First-principles data

formula  symmetry  method  result
SrReF6  R-3  HSE06  theoretical minimum direct band gap 4.25 eV
Cs2RbTl3Cl6  C2/m  HSE06  theoretical minimum direct band gap 4.53 eV; theoretical energy gap including spin-orbit interaction 4.23 eV; theoretical direct gap Eg,dir with spin-orbit coupling included 4.34 eV